Calculated properties

tetragonal MnFe3Al4 (P4/mmm) by r²SCAN with spin–orbit coupling => Mn orbital moment for magnetization along the c axis 0.016 μB, m_orb(Mn) for M ∥ a 0.011 μB
B-Nb2O5 (C2/c), Nb vacancy, in the growth that favours it most by r²SCAN with HSE06 band edges => formation energy (charge +3, Fermi level at VBM) 2.79 eV, formation energy (charge +2, Fermi level at VBM) 3.92 eV, formation energy (charge +1, Fermi level at VBM) 5.47 eV, formation energy (charge 0, Fermi level at VBM) 6.64 eV, formation energy (charge -1, Fermi level at VBM) 8.10 eV, formation energy (charge -2, Fermi level at VBM) 10.76 eV
GaN (10-10) (P6_3mc) on Sb2TeSe2 (0001) (R3m) by r²SCAN+rVV10 => interfacial dipole 0.43 eV
scheelite-type ScVO4 (I41/a), Si on V's site, in the growth that favours it most by r²SCAN with HSE06 band edges => defect formation energy E^f for a mid-gap Fermi level 1.05 eV
orthorhombic Mo12PtSi3 (Pmmm) by DFT (r2SCAN) => principal EFG component V_zz at the Pt site 2.23 ×10²¹ V/m², EFG asymmetry parameter η at the Pt site 0.01
Ag2In2TeS3 (C2) by GW (G0W0 from r²SCAN) => calculated smallest valence-to-conduction band separation at the same k-point 1.52 eV, calculated band-gap energy (incl. SOC) 1.50 eV, calculated spin-orbit-corrected direct band-gap energy 1.50 eV
monoclinic Mg17IrAl11 (Cm), 193Ir Mössbauer spectrum by DFT (r2SCAN) => Ir Mössbauer ΔE_Q -0.57 mm/s, principal EFG component V_zz at the Ir site -3.67 ×10²¹ V/m², EFG asymmetry parameter η at the Ir site 0.05
orthorhombic MnRhPdPt (Pmmm) by DFT (r2SCAN) => EFG asymmetry parameter η at the Mn site 0.04